DFT results

[r2SCAN meta-GGA] Y₄Au₃Zn (Pmm2): principal component of the electric field gradient at the zinc site = 4.70 ×10²¹ V/m², EFG asymmetry (Zn) = 0.12, Zn quadrupolar coupling constant CQ (absolute value) = 13.9 MHz, maximum zinc nuclear quadrupole resonance (NQR) frequency = 4.15 MHz
[r2SCAN meta-GGA] Zr2FeAu (P4/mmm): principal component of the electric field gradient at the zirconium site = 0.70 ×10²¹ V/m², EFG asymmetry (Zr) = 0.00, Zr quadrupolar coupling constant CQ (absolute value) = 2.96 MHz, maximum zirconium nuclear quadrupole resonance (NQR) frequency = 0.889 MHz, principal component of the electric field gradient at the iron site = 1.76 ×10²¹ V/m², EFG asymmetry (Fe) = 0.00
[r2SCAN meta-GGA] V₄ZnAlN₂ (P-6m2): principal component of the electric field gradient at the zinc site = -7.62 ×10²¹ V/m², EFG asymmetry (Zn) = 0.05, Zn quadrupolar coupling constant CQ (absolute value) = 22.5 MHz, maximum zinc nuclear quadrupole resonance (NQR) frequency = 6.74 MHz, principal component of the electric field gradient at the aluminum site = -3.66 ×10²¹ V/m², EFG asymmetry (Al) = 0.07
[r2SCAN meta-GGA] LaRhAg (Pmma): principal component of the electric field gradient at the silver site = -10.6 ×10²¹ V/m², EFG asymmetry (Ag) = 0.91
[r2SCAN meta-GGA] CrCoNi₁₄ (Amm2): principal component of the electric field gradient at the cobalt site = -3.92 ×10²¹ V/m², EFG asymmetry (Co) = 0.42, Co quadrupolar coupling constant CQ (absolute value) = 39.8 MHz, maximum cobalt nuclear quadrupole resonance (NQR) frequency = 8.38 MHz
[r2SCAN meta-GGA] LaZnAsO (R-3m): principal component of the electric field gradient at the lanthanum site = -0.48 ×10²¹ V/m², EFG asymmetry (La) = 0.00, La quadrupolar coupling constant CQ (absolute value) = 2.41 MHz, maximum lanthanum nuclear quadrupole resonance (NQR) frequency = 0.516 MHz, principal component of the electric field gradient at the zinc site = 2.28 ×10²¹ V/m², EFG asymmetry (Zn) = 0.00
[r2SCAN meta-GGA] Y₅ScMg₆ (Cmmm): principal component of the electric field gradient at the scandium site = 0.50 ×10²¹ V/m², EFG asymmetry (Sc) = 0.10, Sc quadrupolar coupling constant CQ (absolute value) = 2.68 MHz, maximum scandium nuclear quadrupole resonance (NQR) frequency = 0.574 MHz
[r2SCAN meta-GGA] Ca₃In₂Si₃O₁₂ (Ia-3d): principal component of the electric field gradient at the calcium site = -3.25 ×10²¹ V/m², EFG asymmetry (Ca) = 0.43, Ca quadrupolar coupling constant CQ (absolute value) = 3.20 MHz, maximum calcium nuclear quadrupole resonance (NQR) frequency = 0.673 MHz, principal component of the electric field gradient at the indium site = 4.28 ×10²¹ V/m², EFG asymmetry (In) = 0.00